Calculated properties

With r2SCAN+rVV10, we obtain for AgScTe2 (P-3m1) a net magnetization of 0.0 Bohr magnetons per atom. Calculations on Na₂AgAs (Cmcm, orthorhombic) (gap: HSE06, wavelength: 589, thickness: 500) with an independent-particle absorption spectrum (r2SCAN+rVV10, shifted to HSE06's gap) yield a theoretical optical absorption edge minus bandgap of 0.29 eV, a polarization-dependent absorption edge shift of 0.64 eV, an optical absorption coefficient α at 589 nm of 24.61 per μm, a photovoltaic efficiency limit for an absorber thickness of 500 nm of 27.6 %, a refractive index n (λ = 589 nm) of 3.51 and a birefringence value (Δn) at λ = 589 nm of 1.205. Calculations on NaBF₄ (I4₁/a, tetragonal) with PBEsol, harmonic yield a lowest Γ-point optical phonon frequency (PBEsol, negative if imaginary) of 84 cm^-1, a PBEsol wavenumber of the highest mode at q = 0 with no LO-TO correction of 1083 cm^-1, a PBEsol-calculated frequency of the lowest-lying cell-doubling phonon (negative for an unstable mode) of 19 cm^-1, a PBEsol frequency of the most unstable phonon mode (negative, or 0 if no mode is unstable) of 0 cm^-1, an ω_max (PBEsol phonons) of 1150 cm^-1 and an average phonon frequency (PBEsol) of 399 cm^-1. With r2SCAN, we obtain for TiPdCu₄ (F4̄3m, cubic) an average volume per atom of 13 Å³ per atom. Calculations on BiB3S6 (P-6c2) with r2SCAN+rVV10 yield an average volume per atom of 24 Å³ per atom. With r2SCAN+rVV10, we obtain for Li₂ZnF₄ (C2/m, monoclinic) a formation energy from the elements of -2.9 eV/atom. Calculations on LaBiO2Te (I41/amd) with r2SCAN yield an optical permittivity ε_opt of 8.25. With r2SCANh, we obtain for Zn₄Ti₃Mo₃O₁₆ (Pmc2₁, orthorhombic) a net magnetization of 0.0 Bohr magnetons per atom. With r2SCAN+rVV10, we obtain for KAgPo (P4/nmm, tetragonal) a ρ of 6.20 g/cm3, a ΔE vs. competing phases of 7 meV/atom and a cohesive energy Ec of 2.76 eV/atom. Calculations on SrCuP (P63/mmc) with r2SCAN yield a ρ of 4.87 g/cm3, a ΔE vs. competing phases of -124 meV/atom and a cohesive energy Ec of 3.98 eV/atom. With r2SCAN, we obtain for Na4IrGe (P4/nmm) a formation energy from the elements of -0.2 eV/atom. Calculations on Be₂GeO₄ (I4̄2d, tetragonal) (temperature: 900, bands: hse06, carriers: electrons, doping: 19) with perturbation theory (r2SCAN) yield an ε∞ used in AMSET of 3.2. With r2SCAN+rVV10, we obtain for CsGaO₂ (I4̄2d, tetragonal) a net magnetization of 0.0 Bohr magnetons per atom. With r2SCAN, we obtain for LuZrO₃F (P2₁, monoclinic) an ε(0) of 17. Calculations on LiMg₂Tl (Fm3̄m, cubic) with phonons alone in r2SCAN, at 300 K yield an electronic mean free path ℓ at T = 300 K calculated with r²SCAN of 9.8 nm. With r2SCAN, we obtain for Sr₂PdH₆ (Fm3̄m, cubic) (NSP calculation) a ρ of 4.34 g/cm3, a cohesive energy Ec of 2.88 eV/atom and a density of states at the Fermi level of 0.303 per eV per atom. With r2SCAN+rVV10, we obtain for Rb₂AgRhI₆ (P3̄m1, trigonal) (NSP calculation) a formation energy from the elements of -0.8 eV/atom. With r2SCAN, we obtain for SrGa3Ge (I4mm) an average volume per atom of 22 Å³ per atom. With r2SCAN+rVV10, we obtain for BaIn₂Te₄ (Cccm, orthorhombic) an ε(0) of 11. Calculations on KAu3S2 (P63/mmc) with r2SCAN, of the electrons alone yield a refractive index n of 2.230 and a refractive index anisotropy (Δn) of 0.589. With r2SCAN, we obtain for RhPtSn (Pnma, orthorhombic) a ρ of 14.10 g/cm3, a ΔE vs. competing phases of 32 meV/atom, a cohesive energy Ec of 5.16 eV/atom and a density of states at the Fermi level of 0.52 per eV per atom. Calculations on ordered PdTe₁.₅Se₁.₅ (R3̄m, rhombohedral) with r2SCAN+rVV10 yield a formation energy from the elements of -0.1 eV/atom. Calculations on GeTe₃I₂ (P3̄m1, trigonal) with optB86b-vdW yield a theoretical energy band gap of 0.8 eV. With r2SCAN, we obtain for WRe₂Se₄ (P1̄, triclinic) a net magnetization of 0.0 Bohr magnetons per atom. With HSE06, we obtain for Y(NH₂)₃ (P6₃, hexagonal) a theoretical energy band gap of 4.0 eV. Calculations on Re4Pt3 (P4/mmm) with r2SCAN yield an average volume per atom of 16 Å³ per atom. With r2SCAN, of the electrons alone, at long wavelengths, we obtain for Ba2PbTiO6 (R-3m) a refractive index n of 2.401 and a refractive index anisotropy (Δn) of 0.017. With PBE, we obtain for RhO(OH) (R3m, rhombohedral) (compare: structure) a DFT-PBE atomic volume of 9.52 Å³ per atom and an energy of formation calculated with the PBE functional of -0.828 eV/atom. With PBE, we obtain for Ni₆Si₂B (P6̄2m, hexagonal) a ρ of 7.48 g/cm3, a ΔE vs. competing phases of -15 meV/atom, a cohesive energy Ec of 5.36 eV/atom and a density of states at the Fermi level of 0.46 per eV per atom. Calculations on RaAsS₃ (R3̄m, rhombohedral) with r2SCAN+rVV10 yield a formation energy from the elements of -1.1 eV/atom. Calculations on MgTa3H4 (C2/m) with r2SCAN yield a ρ of 11.31 g/cm3, a ΔE vs. competing phases of 152 meV/atom, a cohesive energy Ec of 4.44 eV/atom and a density of states at the Fermi level of 0.27 per eV per atom. With r2SCAN, we obtain for lambda-Ta₂O₅ an ε(0) of 56. Measurements on Ta2O5 (β) find a static permittivity of 24 (292 K, at 1 kHz).